Simulation summary

Within r²SCAN, CaZn2AlSi(100) surface (space group No. 119) (film thickness 8.0 Å) (remark: doubtful) is found to have a near-Fermi-level density of states (DOS, window half-width ≈ 0.2 eV) of 0.354 states/eV per atom. The (110) surface of CrMn2Co (space group P4/mmm) (8.1 Å film) was studied in r²SCAN (remark: doubtful), where its near-Fermi-level density of states (DOS, window half-width ≈ 0.2 eV) equals 0.545 states/eV per atom, its spin polarization near EF equals -26.30 % and its maximum spin magnetic moment on a single atom equals 3.437 Bohr magnetons. RhPdZnAl (space group P4mm) was studied in GGA-PBEsol, where its near-Fermi-level density of states (DOS, window half-width ≈ 0.2 eV) equals 0.304 states/eV per atom, its average vF equals 5.946 10⁵ m/s, its Voigt–Reuss–Hill shear modulus equals 66.99 GPa, its modulus of elasticity (Hill average) equals 179.5 GPa, its elastic tensor component C11 equals 233.4 GPa and its elastic tensor component C12 equals 170.1 GPa. PtCu6 (space group No. 148) was studied in HSE, where its near-Fermi-level density of states (DOS, window half-width ≈ 0.2 eV) equals 0.225 states/eV per atom. Within GGA-PBEsol, the (110) surface of CsCl-type CaHg (space group Pm-3m) (10.5 Å film) is found to have a near-Fermi-level density of states (DOS, window half-width ≈ 0.2 eV) of 0.706 states/eV per atom. The (11-20) surface of SrCaAu2Zn2 (space group P-3m1) (4.5 Å film) was studied in HSE, where its near-Fermi-level density of states (DOS, window half-width ≈ 0.2 eV) equals 0.577 states/eV per atom. Zr3Co2PdAl3(10-10) surface (space group No. 189) (film thickness 12.0 Å) was studied in HSE, where its near-Fermi-level density of states (DOS, window half-width ≈ 0.2 eV) equals 0.590 states/eV per atom. The (001) surface of Zr2MoSi6 (space group C222) (13.4 Å film) was studied in GGA-PBEsol, where its near-Fermi-level density of states (DOS, window half-width ≈ 0.2 eV) equals 0.451 states/eV per atom.